compound & system & theory & remark & ground-state charge q at the p-type limit (EF = VBM) of β-Ga2O3 [e] & preferred charge state for Fermi level at CBM (β-Ga2O3) [e] \\
\hline
O vacancy near the amorphous Al2O3/β-Ga2O3(-201) interface & 0.7 Å into the amorphous Al2O3 from interface 2 & r²SCAN & one site in one model; shallow levels aren't counted; a lower structure may be missing & 2 & 0.00 \\
O vacancy near the amorphous SiO2/β-Ga2O3(-201) interface & 3.0 Å into the β-Ga2O3 from interface 2, at a site bonded to 4 Ga & r²SCAN & one site in one model; shallow levels aren't counted; includes a wider rearrangement of the stack & 2 & 0.00 \\